Calculated properties

## amorphous oxide of In and Zn in the atomic ratio 1:1, O atom (bonded to 1 In and 3 Zn; 3.60 Å from the defect) at interstitial H (charge +1; as a hydroxyl; nearest metals In at 2.6 Å, In at 2.7 Å, In at 2.8 Å, Zn at 3.0 Å and In at 3.1 Å)
r2SCAN meta-GGA results
remark: such values missed their lab check; a learned potential made the glass
quadrupole coupling C_Q of ¹⁷O: 2.97 MHz
field-gradient asymmetry η: 0.82

## amorphous In-Ga-Zn oxide (In:Ga:Zn = 10:1:1), O atom (bonded to 3 In and 1 Zn; 2.64 Å from the defect) at an O vacancy with one H 2.5 Å away (charge -1; as H on metal; the missing O was bonded to 2 In and 1 Ga; the metals nearest to the vacant site are In at 1.4 Å, Ga at 1.6 Å, In at 2.2 Å, In at 3.2 Å and In at 3.5 Å)
LAK on r2SCAN geometries results
remark: such values missed their lab check; a learned potential made the glass; metals trap two of the electrons, and in HSE06 such forms are almost never as stable as charge +1
quadrupole coupling C_Q of ¹⁷O: 3.19 MHz

## amorphous In-Ga-Zn oxide (In:Ga:Zn = 4:1:1), O atom (bonded to 4 In; 2.88 Å from the defect) at an O vacancy (charge +2; the missing O was bonded to 4 In; nearest metals In at 2.0 Å, In at 2.6 Å, In at 2.6 Å, In at 2.7 Å and In at 3.6 Å)
r2SCAN meta-GGA results
remark: such values missed their lab check; a learned potential made the glass; includes a lasting rearrangement of the glass
quadrupole coupling C_Q of ¹⁷O: -3.95 MHz
field-gradient asymmetry η: 0.53

## amorphous oxide of Ga and Zn in the atomic ratio 1:2, O atom (bonded to 1 Ga and 2 Zn; 3.36 Å from the defect) at interstitial H (charge -1; as H on metal; nearest metals Zn at 1.7 Å, Ga at 1.7 Å, Zn at 2.7 Å, Zn at 3.0 Å and Zn at 3.1 Å)
HSE06 on r2SCAN geometries results
remark: such values missed their lab check; a learned potential made the glass; usually not the lowest form at this charge
quadrupole coupling C_Q of ¹⁷O: 5.54 MHz

## amorphous In-Ga oxide (In:Ga = 3:1), O atom (bonded to 4 In; 3.24 Å from the defect) at an O vacancy holding one H (charge -1; as H on metal; the missing O was bonded to 3 In and 1 Ga; nearest metals Ga at 1.7 Å, In at 1.9 Å, In at 2.4 Å, In at 2.5 Å and In at 3.6 Å)
HSE06 on r2SCAN geometries results
remark: such values missed their lab check; a learned potential made the glass; it may ionize in a larger cell; metals trap two of the electrons, and in HSE06 such forms are almost never as stable as charge +1
quadrupole coupling C_Q of ¹⁷O: -2.28 MHz

## amorphous indium gallium zinc oxide with an atomic ratio of In:Ga:Zn = 3:1:1, O atom (bonded to 1 In and 2 Ga; 3.69 Å from the defect) at interstitial H (charge +1; as a hydroxyl; nearest metals Zn at 2.4 Å, Zn at 2.4 Å, In at 2.7 Å, In at 2.9 Å and Ga at 3.0 Å)
HSE06 on r2SCAN geometries results
remark: such values missed their lab check; a learned potential made the glass
quadrupole coupling C_Q of ¹⁷O: 5.80 MHz

## amorphous indium gallium zinc oxide with an atomic ratio of In:Ga:Zn = 3:1:2, O atom (bonded to 2 In and 2 Zn; 3.50 Å from the defect) at an O vacancy (charge +2; the missing O was bonded to 3 In; nearest metals In at 2.5 Å, In at 2.6 Å, In at 3.0 Å, Zn at 3.2 Å and Zn at 3.4 Å)
HSE06 on r2SCAN geometries results
remark: such values missed their lab check; a learned potential made the glass
quadrupole coupling C_Q of ¹⁷O: 4.14 MHz

## amorphous indium gallium zinc oxide with an atomic ratio of In:Ga:Zn = 1:3:6, O atom (bonded to 1 Ga and 3 Zn; 3.20 Å from the defect) at an O vacancy holding one H (charge -1; as H on metal; the missing O was bonded to 1 Ga and 3 Zn; nearest metals Zn at 1.7 Å, Ga at 1.8 Å, Zn at 2.1 Å, Zn at 2.1 Å and Ga at 3.4 Å)
LAK on r2SCAN geometries results
remark: such values missed their lab check; a learned potential made the glass; it may ionize in a larger cell; metals trap two of the electrons, and in HSE06 such forms are almost never as stable as charge +1
quadrupole coupling C_Q of ¹⁷O: 2.70 MHz